Simulation summary

compound; system; method; remark; result
O(2×2)/Ru(0001) surface with hcp-site O at 1/4 ML coverage; "O atom (bonded to C, and to Ru of the surface; one of 3 alike) of intact adsorbed W(CO)6, coverage 0.99 per nm²"; RPBE ΔSCF on r²SCAN+rVV10 geometries; "its lab check passed, but had no case like this; at best metastable, as a reacted form is lower"; BE(O 1s) relative to the Fermi edge with single-line experimental calibration 531.17 eV
melt-quenched amorphous InGaZnO4 (quench rate 270 K/ps); "O atom (bonded to 2 In and 1 Ga; 3.71 Å from the defect) at interstitial H (charge -1; as a hydroxyl; nearest metals Zn at 2.5 Å, In at 2.5 Å, In at 2.7 Å, Zn at 2.7 Å and Zn at 2.8 Å)"; HSE06 on r²SCAN geometries; "such values missed their lab check; a learned potential made the glass; the structure isn't a minimum in HSE06; it may ionize in a larger cell; metals trap two of the electrons, and in HSE06 such forms are almost never as stable as charge +1; includes a lasting rearrangement of the glass"; nuclear quadrupole coupling constant C_Q of ¹⁷O 5.91 MHz